First-principles data

HISS gives the calcium iridium platinum silicide CaIrPtSi2 (Cmme, No. 67) a density of states within about 0.4 eV of the Fermi energy of 0.276 states/eV per atom.